Calculated properties

r²SCAN+D4 run on InGaSb2 (P3m1, trigonal), (11-20) surface, 4.5 Å film finished: E_vac − E_CBM = 3.7 eV
DFT-LDA run on SrTe (strontium telluride), (110) slab, about 9 Å thick finished: E_vac − E_CBM = 2.3 eV